First-principles data

[r2SCAN + SOC + Boltzmann transport] Rh2Si2Y (I4/mmm, tetragonal) (remark: the same calculation in r2SCAN missed its lab check): electrical resistivity due to phonon scattering at 373 K, current along a = 33.6 μΩ cm, electrical resistivity due to phonon scattering at 373 K, current along c = 15.7 μΩ cm, direction-averaged phonon-limited resistivity at 373 K = 24.3 μΩ cm
[r2SCAN + SOC + Boltzmann transport] CNb2Sn MAX phase (remark: the same calculation in r2SCAN missed its lab check): electrical resistivity due to phonon scattering at 373 K, current along a = 19.0 μΩ cm, electrical resistivity due to phonon scattering at 373 K, current along c = 42.9 μΩ cm, direction-averaged phonon-limited resistivity at 373 K = 23.3 μΩ cm
[RPBE + Boltzmann transport] Laves phase Cu3Mg2Si (remark: the same calculation in r2SCAN missed its lab check): electrical resistivity due to phonon scattering at 373 K, current along a = 15.8 μΩ cm, electrical resistivity due to phonon scattering at 373 K, current along c = 6.89 μΩ cm, direction-averaged phonon-limited resistivity at 373 K = 11.0 μΩ cm
[PBEsol + Boltzmann transport] ε-Au3In, with the a axis shorter than b (remark: the same calculation in r2SCAN missed its lab check): electrical resistivity due to phonon scattering at 373 K, current along a = 9.35 μΩ cm, ρb(373 K), phonon-limited = 13.0 μΩ cm, electrical resistivity due to phonon scattering at 373 K, current along c = 13.4 μΩ cm, direction-averaged phonon-limited resistivity at 373 K = 11.6 μΩ cm
[PBEsol + Boltzmann transport] Au2Si2Y (I4/mmm, tetragonal) (remark: the same calculation in r2SCAN missed its lab check): electrical resistivity due to phonon scattering at 373 K, current along a = 22.1 μΩ cm, electrical resistivity due to phonon scattering at 373 K, current along c = 20.0 μΩ cm, direction-averaged phonon-limited resistivity at 373 K = 21.4 μΩ cm
[r2SCAN + Boltzmann transport] CrB-type ZrAl (Cmcm) (remark: this method missed its lab check): electrical resistivity due to phonon scattering at 373 K, current along a = 23.1 μΩ cm, ρb(373 K), phonon-limited = 59.5 μΩ cm, electrical resistivity due to phonon scattering at 373 K, current along c = 51.2 μΩ cm, direction-averaged phonon-limited resistivity at 373 K = 37.6 μΩ cm
[r2SCAN + SOC + Boltzmann transport] D019 MoRh3 (P63/mmc) (remark: the same calculation in r2SCAN missed its lab check): electrical resistivity due to phonon scattering at 373 K, current along a = 26.4 μΩ cm, electrical resistivity due to phonon scattering at 373 K, current along c = 25.7 μΩ cm, direction-averaged phonon-limited resistivity at 373 K = 26.2 μΩ cm
[r2SCAN + SOC + Boltzmann transport] RhTi2 (I4/mmm, tetragonal) (remark: the same calculation in r2SCAN missed its lab check): electrical resistivity due to phonon scattering at 373 K, current along a = 10.7 μΩ cm, electrical resistivity due to phonon scattering at 373 K, current along c = 21.0 μΩ cm, direction-averaged phonon-limited resistivity at 373 K = 12.8 μΩ cm
[PBEsol + Boltzmann transport] MoPt2 (Immm) (remark: the same calculation in r2SCAN missed its lab check; the lattice has imaginary phonons at 295 K in one or more functionals): electrical resistivity due to phonon scattering at 373 K, current along a = 11.1 μΩ cm, ρb(373 K), phonon-limited = 21.3 μΩ cm, electrical resistivity due to phonon scattering at 373 K, current along c = 31.2 μΩ cm, direction-averaged phonon-limited resistivity at 373 K = 17.8 μΩ cm
[r2SCAN + SOC + Boltzmann transport] MoNTa (P4/nmm, tetragonal) (remark: the same calculation in r2SCAN missed its lab check; the phonons aren't converged; the lattice has imaginary phonons at 295 K in one or more functionals): electrical resistivity due to phonon scattering at 373 K, current along a = 12.1 μΩ cm, electrical resistivity due to phonon scattering at 373 K, current along c = 94.0 μΩ cm, direction-averaged phonon-limited resistivity at 373 K = 17.1 μΩ cm
[PBEsol + Boltzmann transport] TaPd2 (Immm) (remark: the same calculation in r2SCAN missed its lab check): electrical resistivity due to phonon scattering at 373 K, current along a = 14.0 μΩ cm, ρb(373 K), phonon-limited = 13.5 μΩ cm, electrical resistivity due to phonon scattering at 373 K, current along c = 34.3 μΩ cm, direction-averaged phonon-limited resistivity at 373 K = 17.2 μΩ cm
[r2SCAN + Boltzmann transport] D0a MoNi3, with the a axis shorter than b (remark: this method missed its lab check): electrical resistivity due to phonon scattering at 373 K, current along a = 59.7 μΩ cm, ρb(373 K), phonon-limited = 12.7 μΩ cm, electrical resistivity due to phonon scattering at 373 K, current along c = 78.2 μΩ cm, direction-averaged phonon-limited resistivity at 373 K = 27.7 μΩ cm
[RPBE + Boltzmann transport] Ag2Si2Sr (I4/mmm, tetragonal) (remark: the same calculation in r2SCAN missed its lab check): electrical resistivity due to phonon scattering at 373 K, current along a = 17.8 μΩ cm, electrical resistivity due to phonon scattering at 373 K, current along c = 10.6 μΩ cm, direction-averaged phonon-limited resistivity at 373 K = 14.5 μΩ cm
[r2SCAN + Boltzmann transport] alpha-NbPd3 (remark: this method missed its lab check): electrical resistivity due to phonon scattering at 373 K, current along a = 14.3 μΩ cm, electrical resistivity due to phonon scattering at 373 K, current along c = 25.5 μΩ cm, direction-averaged phonon-limited resistivity at 373 K = 16.7 μΩ cm
[r2SCAN + Boltzmann transport] Ga (Cmcm, orthorhombic) (remark: the lattice has imaginary phonons at 295 K in one or more functionals): electrical resistivity due to phonon scattering at 373 K, current along a = 15.3 μΩ cm, ρb(373 K), phonon-limited = 12.8 μΩ cm, electrical resistivity due to phonon scattering at 373 K, current along c = 9.95 μΩ cm, direction-averaged phonon-limited resistivity at 373 K = 12.3 μΩ cm
[r2SCAN + SOC + Boltzmann transport] AlCTa2 MAX phase (remark: the same calculation in r2SCAN missed its lab check): electrical resistivity due to phonon scattering at 373 K, current along a = 15.9 μΩ cm, electrical resistivity due to phonon scattering at 373 K, current along c = 110 μΩ cm, direction-averaged phonon-limited resistivity at 373 K = 22.3 μΩ cm
[PBEsol + Boltzmann transport] α-Ti (P63/mmc, hexagonal) (remark: the lattice has imaginary phonons at 295 K in one or more functionals; the mean free path is too short for Boltzmann transport to be reliable): electrical resistivity due to phonon scattering at 373 K, current along a = 61.9 μΩ cm, electrical resistivity due to phonon scattering at 373 K, current along c = 59.7 μΩ cm, direction-averaged phonon-limited resistivity at 373 K = 61.1 μΩ cm
[PBEsol + Boltzmann transport] NiAs-type RhTe (remark: the same calculation in r2SCAN missed its lab check): electrical resistivity due to phonon scattering at 373 K, current along a = 28.2 μΩ cm, electrical resistivity due to phonon scattering at 373 K, current along c = 25.0 μΩ cm, direction-averaged phonon-limited resistivity at 373 K = 27.1 μΩ cm
[r2SCAN + Boltzmann transport] CaPt5 (P6/mmm, hexagonal) (remark: this method missed its lab check): electrical resistivity due to phonon scattering at 373 K, current along a = 26.4 μΩ cm, electrical resistivity due to phonon scattering at 373 K, current along c = 17.4 μΩ cm, direction-averaged phonon-limited resistivity at 373 K = 22.5 μΩ cm
[r2SCAN + SOC + Boltzmann transport] Ca2GePd3 (R-3m, rhombohedral) (remark: the same calculation in r2SCAN missed its lab check): electrical resistivity due to phonon scattering at 373 K, current along a = 23.1 μΩ cm, electrical resistivity due to phonon scattering at 373 K, current along c = 11.5 μΩ cm, direction-averaged phonon-limited resistivity at 373 K = 17.3 μΩ cm
[r2SCAN + Boltzmann transport] Al3Cu2 (P-3m1, trigonal) (remark: this method missed its lab check): electrical resistivity due to phonon scattering at 373 K, current along a = 8.03 μΩ cm, electrical resistivity due to phonon scattering at 373 K, current along c = 9.90 μΩ cm, direction-averaged phonon-limited resistivity at 373 K = 8.57 μΩ cm
[r2SCAN + SOC + Boltzmann transport] BNi4Y (P6/mmm, hexagonal) (remark: the same calculation in r2SCAN missed its lab check): electrical resistivity due to phonon scattering at 373 K, current along a = 37.7 μΩ cm, electrical resistivity due to phonon scattering at 373 K, current along c = 13.0 μΩ cm, direction-averaged phonon-limited resistivity at 373 K = 23.1 μΩ cm
[PBEsol + Boltzmann transport] δ-Al3Ni2 (P-3m1, trigonal) (remark: the same calculation in r2SCAN missed its lab check): electrical resistivity due to phonon scattering at 373 K, current along a = 6.09 μΩ cm, electrical resistivity due to phonon scattering at 373 K, current along c = 8.59 μΩ cm, direction-averaged phonon-limited resistivity at 373 K = 6.75 μΩ cm
[r2SCAN + SOC + Boltzmann transport] Cu3Sn (P63/mmc) (remark: the same calculation in r2SCAN missed its lab check): electrical resistivity due to phonon scattering at 373 K, current along a = 9.89 μΩ cm, electrical resistivity due to phonon scattering at 373 K, current along c = 8.28 μΩ cm, direction-averaged phonon-limited resistivity at 373 K = 9.29 μΩ cm